| Compound | Symmetry | Method | Result |
|---|---|---|---|
| RbY(SeO₄)₂ | #164 | r2SCAN | average Bader volume per Rb atom 27.1 Å^3; average Bader volume per Y atom 12.6 Å^3; average Bader volume per Se atom 8.5 Å^3; average Bader volume per O atom 18.7 Å^3 |
| Ti₂PdCu | #123 | r2SCAN | reflectivity (450 nm) 47 %; reflectivity (550 nm) 48 %; reflectivity (633 nm) 53 %; reflectivity (650 nm) 56 % |
| Na₂LiTlBr₄ | #63 | r2SCAN+rVV10 | mean Bader charge on sodium atoms 0.87 e; mean Bader charge on lithium atoms 0.89 e; mean Bader charge on thallium atoms 0.70 e; mean Bader charge on bromine atoms -0.84 e |
| Np(PO₄)Cl | #12 | HSE06 | calculated band gap 3.40 eV |